Computed values

[r²SCAN+rVV10] TlMnSbSe3 (No. 11): average atomic basin volume of thallium from Bader analysis = 30.1 Å^3, average atomic basin volume of manganese from Bader analysis = 13.9 Å^3, average atomic basin volume of antimony from Bader analysis = 23.0 Å^3, average atomic basin volume of selenium from Bader analysis = 33.0 Å^3
[r2SCAN] Ca2RuInN (P4/mmm): average atomic basin volume of calcium from Bader analysis = 13.2 Å^3, average atomic basin volume of ruthenium from Bader analysis = 24.8 Å^3, average atomic basin volume of indium from Bader analysis = 33.5 Å^3, average atomic basin volume of nitrogen from Bader analysis = 12.9 Å^3